Simulation summary

[rev-vdW-DF2] YCl3 (R-3), at 1 GPa: m_e* = 1.53 m₀
[PBE+D3(BJ)] H2 O6 Sb2 Zr1 (P-3m1): m_e* = 0.64 m₀
[GFN1-xTB (tight binding)] ordered Ga₀.₇₅Al₀.₂₅N (Cm): cell volume per atom = 12.8 Å3/atom
[GGA-PBEsol] C1 Co3 Fe3 Ga2 (P4mm), +1% isotropic strain within the (001) plane: density of states within about 0.2 eV of the Fermi energy = 0.695 states/eV per atom, spin polarization ratio near the Fermi energy = -57.46 %, maximum site-projected spin moment = 2.480 μ_B
[SCAN] lanthanum niobate (LaNbO₄) (Cmmm): formation energy per atom = -3.24 eV/atom
[GGA-PBE] Ag1 Ga1 O1 Te1 (R3m) (remark: doubtful): mean Fermi velocity ⟨v_F⟩ = 6.524 10⁵ m/s
[PET-MAD-S 1.6+D3(BJ) (machine-learned potential)] ordered In₀.₇₅Ga₀.₂₅Se (P3m1): cell volume per atom = 28.2 Å3/atom
[PET-OMAD-S+D3(BJ) (machine-learned potential)] ordered In₀.₁₂₅Ga₀.₈₇₅Se (P3m1), +3.6% shear, axes [1-100] and [0001]: strain-induced change in total energy = 1.312 meV per atom, shear stress component = 0.465 GPa